{"formula": "CuAl2-type CrSb2", "xc": "DFT (PBEsol)", "unit-cell edge length a [Å]": 6.415, "c [Å]": 5.659, "D_calc [g/cc]": 8.430, "⟨d_NN⟩ [Å]": 2.795, "minimum distance between any two atoms [Å]": 2.795, "experimental value": "CrSb2 (loellingite, Pnnm): density 7.25 g/cm³ (80 K)"}
{"formula": "LiAg2Cd", "sg": "Fm-3m", "case": "(110) surface, 7.0 Å film", "xc": "DFT (PBE)", "remark": "doubtful", "D(E) averaged from about 0.2 eV below to about 0.2 eV above E_F [states/eV per atom]": 0.385}
{"formula": "AlGa2As3", "sg": "Cmc21", "case": "(0 1 0)-oriented surface, film thickness 3.5 Å", "xc": "HSE06@PBE", "calculated electronic band gap [eV]": 2.8}
{"formula": "ordered In0.4Al0.2Ga0.4As", "sg": "P1", "xc": "DFT (PBEsol)", "heat of formation [eV/atom]": -0.3}
{"formula": "IrPtGeSi", "sg": "Pmn21", "case": "(1 0 0)-oriented surface, film thickness 3.6 Å", "xc": "optB88-vdW", "work function φ [eV]": 4.9}
{"formula": "Ti2ZrS3Se3", "sg": "P3m1", "case": "As on the Se site (site 1 of 3), x_As = 16.7%", "xc": "DFT-LDA", "D(E) averaged from about 0.4 eV below to about 0.4 eV above E_F [states/eV per atom]": 0.351}
{"formula": "HAlO2", "sg": "Cmc21", "case": "neutral Al vacancy, 32-atom cell", "xc": "vdW-DF-C09", "total spin moment m_s of the cell [μ_B]": 3, "largest local magnetic moment (spin contribution) [μ_B]": 0.418}
{"formula": "Ga2AlP3", "sg": "P3m1", "case": "neutral Ga monovacancy (site 3 of 4), 48-atom supercell", "xc": "MS2", "remark": "doubtful", "total spin moment m_s of the cell [μ_B]": 1.082}
{"formula": "wurtzite CdO", "case": "(10-10)-oriented surface, film thickness 6.3 Å", "xc": "r2SCAN meta-GGA", "E_surf [J m⁻²]": 0.9, "experimental value": "CdO (Fm-3m): mean surface energy 0.5 J/m² (rough surface enthalpy from heat of dissolution of powder, heat of solution calorimetry)"}
{"formula": "MgCdSnGeO6", "sg": "R3", "xc": "MACE-MPA-0 (machine-learned potential)", "elastic constant C44 [GPa]": 79.10, "highest Γ-point phonon frequency of the simulation cell [cm-1]": 674.8, "formation energy referenced to the R3 phases of Mg2SnGeO6 and Cd2SnGeO6 [meV/atom]": 11.11, "Hill-averaged Poisson ratio": 0.289, "polycrystalline longitudinal elastic wave velocity v_l [km s⁻¹]": 6.702, "transverse wave speed c_T in a polycrystalline solid [km s⁻¹]": 3.653}
{"formula": "Fe3CoB2", "sg": "Fmm2", "case": "(1 1 0)-oriented surface, film thickness 7.0 Å", "xc": "r2SCAN meta-GGA", "D(E) averaged from about 0.2 eV below to about 0.2 eV above E_F [states/eV per atom]": 0.549, "spin polarisation near the Fermi level [%]": -36.05, "largest local magnetic moment (spin contribution) [μ_B]": 2.733}
{"formula": "Li3Sb", "sg": "P63/mmc", "case": "Mg on the Li site (9-fold site), x_Mg = 4.17%", "xc": "DFT-LDA", "calculated width of the largest electronic gap close to E_F [eV]": 0.292, "calculated HOMO-LUMO gap [eV]": 0.000, "experimental value": "undoped Li3Sb (α, Na3As type, P63/mmc): band gap 1.0 eV (thermal gap, approximate)"}